DFT-PBEsol predicts that Ni2AuZn (Pmmn) has a density of states within about 0.2 eV of the Fermi level of 0.879 states/eV per atom, a shear modulus (Hill average) of 48.46 GPa, a Young's modulus (Hill average) of 133.7 GPa, a Poisson's ratio (Hill average) of 0.379, a longitudinal speed of sound in a polycrystal of 4.467 km/s and a transverse speed of sound in a polycrystal of 1.972 km/s.
DFT-r2SCAN predicts that CsLiCuAgBr4 (C2) has a hole mass (harmonic mean over directions) of 1.228 m_e and an energy of mixing from CsLiCu2Br4 and CsLiAg2Br4 in the I222 structure of 2.026 meV/atom.